Simulation summary

1. H adatom on Cl-terminated Ge(100)-(2×1) (one Cl per dimer atom), 0.78 adsorbates per nm²: r2SCAN+rVV10 (remark: distant slab atoms move, so it may depend on the cell's size; a bond of the surface opens) shortest H_ads–Ge_surf bond distance 1.53 Å